crystal; symmetry; functional; computed bandgap [eV]
tetragonal TiNi4Al5; P4/mmm; mBEEF; 0.00